Calculations on CsPTeO₅ (P1̄) with r2SCAN meta-GGA yield an energy separation between the two highest valence bands of 0.00 eV.
Calculations on FrNa₅As₂ (Immm) with r2SCAN+rVV10 yield an energy separation between the two highest valence bands of 0.00 eV.